RhY₂Sb [Amm2]
functional: r2SCAN
calculated band gap with spin-orbit coupling: 0.00 eV

Ca3MgSn [Cmcm]
functional: r2SCAN
field gradient Vzz (Mg): 0.65 ×10²¹ V/m²
field gradient's asymmetry (Mg): 0.05
quadrupole coupling size (Mg): 3.14 MHz
highest NQR line (Mg): 0.942 MHz
field gradient Vzz (Sn): -7.95 ×10²¹ V/m²
field gradient's asymmetry (Sn): 0.43

Fe3Ni3Pd2 [Pmmm]
functional: r2SCAN
nearest neighbours (Fe–Ni): 2.56 Å
nearest neighbours (Ni–Pd): 2.57 Å

In₃Ba₂Ge₂ [C2/m]
functional: r2SCAN
elastic constant (C46): 2.7 GPa

AlAu₆La [P4/mmm]
functional: r2SCAN
absorption of a small sphere in water (400 to 700 nm): 26 μm²/μm³
absorption of a small sphere in water (700 to 1350 nm): 3.8 μm²/μm³

Ga₃Pd₂Sc₂Ge [Cm]
functional: r2SCAN
unscreened plasma energy of free electrons: 3.47 eV
least unscreened plasma energy over polarisations: 2.50 eV
lowest plasmon: 14.09 eV
sunlight absorbed by an opaque piece: 45 %
daylight through a 10 nm film: 23 %
width of hyperbolic range: 0.00 eV

Cu₂Pd₆Hf [C2/m]
functional: r2SCAN
volume: 14.7 Å³ per atom

Co₃Ge [Fm3̄m]
functional: r2SCAN
remark: metallic, and in good metals electrons carry most of the heat
bulk over shear modulus: 2.44
longitudinal sound speed: 5.79 km/s
transverse sound speed: 2.98 km/s
mean sound speed: 3.34 km/s
Debye temperature: 443 K
minimum lattice thermal conductivity: 1.3 W/(m K)

Al₂ZnAu₂La [P3̄m1]
functional: r2SCAN
mean Bader charge (La): 1.60 e
mean Bader charge (Au): -2.36 e
mean Bader charge (Zn): 0.14 e
mean Bader charge (Al): 1.49 e

CuGdSrSe₃ [Pnma]
functional: r2SCAN+rVV10
bulk modulus: 53 GPa

SnInMg₂La [I4mm]
functional: r2SCAN
permittivity at 633 nm (ε1): 0.27
permittivity at 633 nm (ε2): 20

Al₄FeO₇ [Cmcm]
functional: HSE06
sizes of the largest moments within atomic spheres (Fe): 3.46 μB

ScZrCSe [P-3m1]
functional: r2SCAN
mean Bader basin volume (Sc): 10.2 Å³
mean Bader basin volume (Zr): 13.0 Å³
mean Bader basin volume (C): 17.3 Å³
mean Bader basin volume (Se): 25.4 Å³

YPdZn [P-62m]
functional: r2SCAN
permittivity at 633 nm (ε1): -6.4
permittivity at 633 nm (ε2): 12

AlCuTeSe [Cc]
functional: HSE06
calculated band gap: 2.17 eV

TiTl₂Cl₂F₄ [C2/m]
functional: r2SCAN
formation energy: -2.53 eV per atom